With r²SCAN, we obtain for Ag3AsSe3 (space group R3c) (remark: signs depend on the cell's orientation) a second-harmonic coefficient (d22) of -32.6 pm/V, a second-harmonic coefficient (d31) of -21.5 pm/V and a second-harmonic coefficient (d33) of 18.9 pm/V.
Calculations on ordered Mg0.25Hg0.5Cd0.25Te (space group I-42m) with r²SCAN (remark: signs depend on the cell's orientation) yield a second-harmonic coefficient (d14) of 143 pm/V.
With r²SCAN, we obtain for Ba(PF6)2 (space group P1) (remark: signs depend on the cell's orientation) a second-harmonic coefficient (d11) of 0.00 pm/V, a second-harmonic coefficient (d32) of 0.00 pm/V, a second-harmonic coefficient (d12) of 0.00 pm/V and a second-harmonic coefficient (d13) of 0.00 pm/V.
With r²SCAN, we obtain for Ca2WO5 (space group C2) (remark: signs depend on the cell's orientation) a second-harmonic coefficient (d22) of 2.19 pm/V, a second-harmonic coefficient (d16) of -1.48 pm/V, a second-harmonic coefficient (d23) of -1.46 pm/V and a second-harmonic coefficient (d14) of 0.25 pm/V.
Calculations on Na2TiF6 (space group P321) with r²SCAN (remark: signs depend on the cell's orientation) yield a second-harmonic coefficient (d11) of 0.02 pm/V.
Calculations on Cu2WS4 (space group P-42m) with r²SCAN (remark: signs depend on the cell's orientation) yield a second-harmonic coefficient (d14) of 8.85 pm/V.
With r²SCAN, we obtain for KCa(CO3)F (space group P-6m2) (remark: signs depend on the cell's orientation) a second-harmonic coefficient (d22) of 2.33 pm/V.
With r²SCAN, we obtain for CaLaAlO4 (space group I4mm) (remark: signs depend on the cell's orientation) a second-harmonic coefficient (d33) of 1.98 pm/V and a second-harmonic coefficient (d31) of -1.64 pm/V.
With r²SCAN, we obtain for ABW-type RbAlSiO4 (remark: signs depend on the cell's orientation) a second-harmonic coefficient (d32) of 0.44 pm/V, a second-harmonic coefficient (d33) of -0.26 pm/V and a second-harmonic coefficient (d31) of 0.00 pm/V.
With r²SCAN, we obtain for BaSrSnSe4 (space group Ama2) (remark: signs depend on the cell's orientation) a second-harmonic coefficient (d32) of -23.2 pm/V, a second-harmonic coefficient (d31) of 20.6 pm/V and a second-harmonic coefficient (d33) of -8.31 pm/V.
Calculations on WZ InP with r²SCAN (remark: signs depend on the cell's orientation) yield a second-harmonic coefficient (d33) of 77.8 pm/V and a second-harmonic coefficient (d31) of -27.0 pm/V.
Calculations on β-B2O3 with r²SCAN (remark: signs depend on the cell's orientation) yield a second-harmonic coefficient (d33) of 0.99 pm/V, a second-harmonic coefficient (d31) of -0.73 pm/V and a second-harmonic coefficient (d32) of -0.60 pm/V.
With r²SCAN, we obtain for RbZnBe3F9 (space group P-6c2) (remark: signs depend on the cell's orientation) a second-harmonic coefficient (d22) of 0.07 pm/V.
Calculations on ordered AgAlSe1.5S0.5 (space group C2) with r²SCAN (remark: signs depend on the cell's orientation) yield a second-harmonic coefficient (d23) of 6.99 pm/V, a second-harmonic coefficient (d16) of -6.16 pm/V, a second-harmonic coefficient (d14) of 5.98 pm/V and a second-harmonic coefficient (d22) of -0.62 pm/V.
Calculations on Ca2Si5N8 (space group Cc) with r²SCAN (remark: signs depend on the cell's orientation) yield a second-harmonic coefficient (d32) of 0.99 pm/V, a second-harmonic coefficient (d33) of -0.62 pm/V, a second-harmonic coefficient (d12) of -0.52 pm/V, a second-harmonic coefficient (d11) of 0.32 pm/V, a second-harmonic coefficient (d13) of 0.24 pm/V and a second-harmonic coefficient (d31) of -0.11 pm/V.
With r²SCAN, we obtain for Mg2ZnMoN4 (space group I-42m) (remark: signs depend on the cell's orientation) a second-harmonic coefficient (d14) of -11.4 pm/V.